Computed values

| Formula | System | Method | Remark | Initial-state O 1s core-level binding energy shift relative to the O average in the defect-free film [eV] | Defect-induced initial-state shift in the O 1s binding energy of the same atom [eV] |
|---|---|---|---|---|---|
| amorphous Ga-Zn oxide (Ga:Zn = 2:1) | O atom (bonded to 2 Ga and 1 Zn; 2.65 Å from the defect) at interstitial H (charge +1; as a hydroxyl; nearest metals Ga at 2.4 Å, Zn at 2.5 Å, Ga at 2.6 Å, Ga at 3.0 Å and Ga at 3.1 Å) | r²SCAN | not checked against measurements; a learned potential made the glass; without the cell's charged background, about 0.2 eV higher per unit of positive charge; with the core hole its sign may differ | 0.22 | 0.20 |